Calculated properties

C16W15Zr (Fmm2) was studied in r2SCAN meta-GGA, where its bulk modulus B0 equals 383 GPa.

wurtzite-derived N3PZn2 was studied in r2SCAN meta-GGA, where its bulk modulus B0 equals 195 GPa.

Within r2SCAN meta-GGA, BaO6TeTi (P312) is found to have a bulk modulus B0 of 97 GPa.

BCoSr (P4/nmm) was studied in r2SCAN meta-GGA, where its bulk modulus B0 equals 57 GPa.

F6MgSi (R-3) was studied in r2SCAN+rVV10, where its bulk modulus B0 equals 39 GPa.

ordered Mg0.25Zn0.75O (Cm) was studied in r2SCAN meta-GGA, where its bulk modulus B0 equals 144 GPa.

Within r2SCAN+U, CrLaO6Te (P-31c) is found to have a bulk modulus B0 of 147 GPa.

ZnIn4P4S (R3m) was studied in r2SCAN meta-GGA, where its bulk modulus B0 equals 68 GPa.

AsMnSe3 (C2/m) was studied in r2SCAN+rVV10, where its bulk modulus B0 equals 29 GPa.

Ag8Cd16Al7HfO32 (I-42m) was studied in r2SCAN meta-GGA, where its bulk modulus B0 equals 110 GPa.

Within r2SCAN meta-GGA, La4GeTe3 (Cmmm) is found to have a bulk modulus B0 of 56 GPa.

Within r2SCAN+D4, SbScSe3 (P21/m) is found to have a bulk modulus B0 of 31 GPa.